Simulation summary

| Crystal | Symmetry | Case | Method | Remark | Result |
|---|---|---|---|---|---|
| Al2 La1 Si1 Zn1 | I4mm | - | r²SCAN | - | length of lattice vector a 4.256 Å; lattice constant c 10.71 Å |
| Sc3Ir2Cu | Cmmm | - | r²SCAN | - | volume per atom 16.7 Å³/atom |
| ordered Zn0.5Cd0.5O | Cm | - | CHGNet 0.3.0 (machine-learned potential) | - | incompressibility 103 GPa |
| (010) As1 Ga3 In1 N3 surface | Cm | 7.0 Å slab | r²SCAN+D4 | - | surface formation energy 0.68 J/m² |
| cadmium metastannate | P2_1/m | Bi(Sn), 1 of 6 replaced | PBEsol | doubtful | total magnetic moment per cell 0.125 Bohr magnetons; max. atomic spin moment ms 0.019 Bohr magnetons |
| Hf3 O8 V1 | C2/m | F(O) (site 3 of 3), 1 of 32 replaced | r²SCAN | - | total magnetic moment per cell 5 Bohr magnetons; max. atomic spin moment ms 1.262 Bohr magnetons |
| (010) strontium arsenide surface | Immm | 8.9 Å slab | r²SCAN+rVV10 | - | surface formation energy 0.52 J/m² |
| Ca2 Sb3 Sr3 | P6_3/mcm | - | sX-LDA | - | D(E) averaged from about 0.4 eV below to about 0.4 eV above EF 0.302 states/eV per atom |
| C3 N4 Zr8 | C2/m | V(C) (q = 0) (site 2 of 2), 30 atoms per supercell, pure elements as reference | HSE06 | doubtful: it includes the strain energy of another functional's geometry | ΔEf 1.67 eV |
| half-Heusler MgCuSb | F-43m | (110) surface, 4.4 Å film | r²SCAN | - | D(E) averaged from about 0.2 eV below to about 0.2 eV above EF 0.127 states/eV per atom |
| YPdSn | P31m | - | v2-sregTM | - | D(E) averaged from about 0.4 eV below to about 0.4 eV above EF 0.417 states/eV per atom |
| Ag2TeS | Cmc21 | (100) surface, 4.4 Å film | PBEsol | - | valence band maximum below the vacuum level 4.90 eV |